Computed values

With r2SCAN, we obtain for the H interstitial in 4H-SiC (4H polytype, charge +1, Cs symmetry, local vibrational mode: the 3rd highest of 3, mostly of atoms other than the defect's H, in a phonon gap) a share of the mode's kinetic energy (on a C 1.11 Å from the defect's H) of 0.61, a share of the mode's kinetic energy (on a nearby Si) of 0.08 and a share of the mode's kinetic energy (on the defect's H) of 0.04. With r2SCAN, we obtain for B on Si's site next to N on Si's site in diamond cubic Si (space group Fd-3m) (charge -1, C3v symmetry, local vibrational mode: the highest of 2, 2-fold degenerate) a share of the mode's kinetic energy (on the defect's B) of 0.79, a share of the mode's kinetic energy (on a Si 2.01 Å from the defect's B, the highest in share of 3 such) of 0.07, a share of the mode's kinetic energy (on a Si 2.01 Å from the defect's B, the 2nd highest in share of 3 such) of 0.07 and a share of the mode's kinetic energy (on a Si 2.01 Å from the defect's B, the 3rd highest in share of 3 such) of 0.07.